Simulation summary

We ran rev-vdW-DF2 on a bilayer of GaSe-type In2SSe (S-In-In-Se from the bottom) on InSe in AbbA BaaB stacking (stacking sequence read from the bottom up, capital letters denote anions, lattice-matched by strain) (remark: not checked against measurements) and found that its valence band edge referenced to the upper vacuum level is -5.851 eV and its CBM vs. vacuum (top surface) is -4.828 eV. When an antiparallel bilayer of CdI2-type ZnCl2 on PtS2 with AbC AcB stacking (stacking sequence read from the bottom up, capital letters denote anions, lattice-matched by strain) is calculated with optB86b-vdW (remark: not checked against measurements), the valence band edge referenced to the upper vacuum level is -6.284 eV and the CBM vs. vacuum (top surface) is -4.534 eV. When a bilayer of SnSSe (S-Sn-Se from the bottom) on SnSSe (Se-Sn-S from the bottom) in AcB AcB stacking (stacking sequence read from the bottom up, capital letters denote anions) is calculated with r²SCAN+rVV10 (remark: not checked against measurements), the VBM energy at 0.08 of the Γ→M path referenced to the vacuum level above is -6.368 eV, the VBM weight on layer 1 from the bottom is 50 %, the VBM weight on layer 2 from the bottom is 50 %, the CBM energy at the M point referenced to the top-surface vacuum level is -5.126 eV, the fraction of the CBM probability density in layer 1 from the bottom is 50 % and the fraction of the CBM probability density in layer 2 from the bottom is 50 %. We ran r²SCAN+rVV10 on the AbC BcA-stacked ZrSSe/SnS2 heterobilayer with ZrSSe on top, ordered Se-Zr-S from the bottom (stacking sequence read from the bottom up, capital letters denote anions, lattice-matched by strain) (remark: not checked against measurements) and found that its energy of the valence band top at the Gamma point measured from the vacuum level above is -6.114 eV, its VBM weight on layer 1 from the bottom is 0.00 %, its VBM weight on layer 2 from the bottom is 100 %, its CBM energy at the M point referenced to the top-surface vacuum level is -5.264 eV, its fraction of the CBM probability density in layer 1 from the bottom is 35 % and its fraction of the CBM probability density in layer 2 from the bottom is 65 %. When a bilayer of WSiGeN4 (N-Si-N-W-N-Ge-N from the bottom) on MoSi2N4 in AbBcBbA BcCaCcB stacking (stacking sequence read from the bottom up, capital letters denote anions, lattice-matched by strain) is calculated with rev-vdW-DF2 with spin-orbit coupling (remark: not checked against measurements), the energy of the valence band top at the Gamma point measured from the vacuum level above is -5.832 eV, the VBM weight on layer 1 from the bottom is 36 %, the VBM weight on layer 2 from the bottom is 64 %, the CBM energy at the K point referenced to the top-surface vacuum level is -4.347 eV, the fraction of the CBM probability density in layer 1 from the bottom is 100 % and the fraction of the CBM probability density in layer 2 from the bottom is 0.00 %. When a bilayer of GaSe-type Ga2SSe (S-Ga-Ga-Se from the bottom) on PtSe2 in AbC AbbA stacking (stacking sequence read from the bottom up, capital letters denote anions, lattice-matched by strain) is calculated with DFT-LDA (remark: not checked against measurements), the valence band edge referenced to the upper vacuum level is -5.193 eV and the CBM vs. vacuum (top surface) is -4.053 eV. We ran optB86b-vdW on 1L-PtS2 on polar 1L-CuBiP2S6 (cells: √3×√3 on 1×1, rotation: 30°, strained to fit: polar layer, its dipole: away from PtS2, its contact side: without Cu) (remark: not checked against measurements) and found that its valence band edge referenced to the upper vacuum level is -6.309 eV and its CBM vs. vacuum (top surface) is -4.752 eV. We ran rev-vdW-DF2 on a 0°-aligned CdBr2 bilayer with AbC-BcA stacking order (stacking sequence read from the bottom up, capital letters denote anions) (remark: not checked against measurements) and found that its valence band edge referenced to the upper vacuum level is -7.317 eV and its CBM vs. vacuum (top surface) is -4.408 eV. We ran rev-vdW-DF2 on a bilayer of H-WSTe (S-W-Te from the bottom) on H-WSTe (Te-W-S from the bottom) in AbA BcB stacking (sites lettered from the bottom, anions in capitals) (remark: not checked against measurements) and found that its valence band edge referenced to the upper vacuum level is -3.839 eV and its CBM vs. vacuum (top surface) is -3.403 eV. We ran DFT-LDA on an SnS-type monolayer of SiGeSeTe (Si and Te above, Ge and Se below) (relaxed from a polar start) (remark: not checked against measurements; another form is lower than the polar one) and found that its valence band edge referenced to the upper vacuum level is -3.982 eV and its CBM vs. vacuum (top surface) is -3.779 eV. We ran r²SCAN+rVV10 on 2L InS with GaSe-type layers in antiparallel orientation and AbbA BaaB registry (stacking sequence read from the bottom up, capital letters denote anions) (remark: not checked against measurements) and found that its valence band edge vs. the vacuum level above the top surface (at 0.18 of the way along Γ→K) is -6.401 eV, its VBM weight on layer 1 from the bottom is 50 %, its VBM weight on layer 2 from the bottom is 50 %, its conduction band edge at Γ with respect to the vacuum level above the slab is -4.521 eV, its fraction of the CBM probability density in layer 1 from the bottom is 50 % and its fraction of the CBM probability density in layer 2 from the bottom is 50 %.